Calculated properties

| Formula | System | Theory | Remark | Result |
|---|---|---|---|---|
| low-density a-InGaZnO4 (ρ = 4.75 g/cm³) | O atom (neighbours Ga at 1.84 Å (which has 4 O), In at 2.09 Å (4 O), In at 2.14 Å (5 O); 2.75 Å from the defect) at an O vacancy (charge +2; the missing O was bonded to 2 In and 1 Ga; nearest metals In at 2.1 Å, In at 2.3 Å, Ga at 2.7 Å, Ga at 3.3 Å and Ga at 3.9 Å), 1 eV broadening, energy scale calibrated to ZnO's measured peak | r2SCAN with half a core hole | such values missed their lab check; a learned potential made the glass | E_onset (O K-edge, σ = 0.25 Mb) 531.44 eV; O K-edge XAS centroid (528–548 eV) 538.67 eV; photon energy of the 1st of 3 absorption maxima at the oxygen K edge 533.5 eV; energy of the 2nd of 3 peaks in the O K-edge XANES 537.5 eV; photon energy at the 3rd of 3 O K-edge absorption maxima 547.1 eV |
| In-Ga-Zn oxide (amorphous, 2:3:1 metal atomic ratio) | O atom (neighbours Ga at 1.85 Å (which has 4 O), In at 2.10 Å (6 O), In at 2.12 Å (5 O)), defect-free, quenched sample 4, 1 eV broadening, energy scale calibrated to ZnO's measured peak | r2SCAN with a full core hole | such values missed their lab check; a learned potential made the glass | E_onset (O K-edge, σ = 0.25 Mb) 531.76 eV; O K-edge XAS centroid (528–548 eV) 538.54 eV; photon energy of the 1st of 4 absorption maxima at the oxygen K edge 533.1 eV; energy of the 2nd of 4 peaks in the O K-edge XANES 535.0 eV; photon energy at the 3rd of 4 O K-edge absorption maxima 538.0 eV; location of the 4th of 4 maxima in the O K-edge absorption cross-section 544.9 eV |